First-principles data

crystal; symmetry; functional; remark; result
TmDy2Rb3S6; C2/m, #12; r2SCAN+rVV10; 4f levels left out; theoretical direct band gap 3.01 eV
InBiO3; Pcca, #54; hybrid DFT (HSE06); -; "theoretical direct band gap 2.55 eV; theoretical band gap with SOC 2.42 eV; theoretical minimum vertical band gap in the presence of SOC 2.42 eV"
Tm(HCO2)3; R3m; hybrid DFT (HSE06); 4f levels left out; theoretical direct band gap 5.80 eV
UMnCl6; P-31c, #163; hybrid DFT (HSE06); -; theoretical direct band gap 3.07 eV
Fe2AsP3; Pm, #6; hybrid DFT (HSE06); -; "theoretical direct band gap 1.85 eV; theoretical band gap with SOC 1.30 eV"
RbGdTeSe; R3m; hybrid DFT (HSE06); -; "theoretical direct band gap 2.21 eV; theoretical band gap with SOC 1.87 eV"
NH4AsO2; P21/c, #14; hybrid DFT (HSE06); -; "theoretical direct band gap 5.16 eV; theoretical band gap with SOC 4.89 eV"
NpScK2Se4; P2/m, #10; hybrid DFT (HSE06); -; theoretical direct band gap 1.27 eV
MnCsI2Br; I4cm, #108; hybrid DFT (HSE06); -; "theoretical direct band gap 3.58 eV; theoretical band gap with SOC 3.29 eV"
CdCu2Te3O8Cl2; P2/c, #13; hybrid DFT (HSE06); -; "theoretical direct band gap 3.89 eV; theoretical band gap with SOC 3.88 eV"
MnTi2S6; P-3m1; hybrid DFT (HSE06); -; theoretical direct band gap 1.10 eV
CsLiN2H4; P6222, #180; hybrid DFT (HSE06); -; "theoretical direct band gap 3.72 eV; theoretical band gap with SOC 3.67 eV"
NpCrRa2O6; Fm-3m, #225; r2SCAN+U; -; "theoretical direct band gap 1.04 eV; theoretical band gap with SOC 0.78 eV"
K2HfWO6; Fm-3m; hybrid DFT (HSE06); -; "theoretical direct band gap 3.43 eV; theoretical band gap with SOC 3.29 eV; theoretical minimum vertical band gap in the presence of SOC 3.29 eV"
Na3NpO4(OH)2; Fdd2; hybrid DFT (HSE06); -; "theoretical direct band gap 3.59 eV; theoretical band gap with SOC 3.14 eV; theoretical minimum vertical band gap in the presence of SOC 3.15 eV"
CuBa3Sb2O9; C2/m, #12; r2SCAN+U; -; "theoretical direct band gap 1.09 eV; theoretical band gap with SOC 1.03 eV"